Computed values

compound	symmetry	system	functional	remark	surface energy [J/m2]
La6PSb5(010) surface	C2/m	13.5 Å film	DFT (PBEsol)	-	1.00
PtAg2Cu3(11-20) surface	R3m	4.1 Å film	PET-OMat-S (machine-learned potential)	-	1.33
RbCrSe2(11-20) surface	R-3m	7.6 Å film	mBEEF	doubtful: it includes the strain energy of another functional's geometry	0.37
Sr2SiO4	Fddd	(010) surface, 12.7 Å film	HISS	doubtful: it includes the strain energy of another functional's geometry	1.17
RuRhAl2(110) surface	Fm-3m	6.3 Å film	HSEsol	doubtful: it includes the strain energy of another functional's geometry	2.71
Hf5Mn4Ga	P4/mmm	(110) surface, 8.9 Å film	MACE-MPA-0 (machine-learned potential)	-	1.85
MgAu4CuAl2(10-10) surface	R-3m	6.4 Å film	DFT (PBEsol)	doubtful: the cells may differ in a second way, such as a distortion that only some of them made, so their differences needn't come from the stated change	1.15
AuAg4In(100) surface	C2/m	13.0 Å film	PET-OMat-S (machine-learned potential)	-	0.82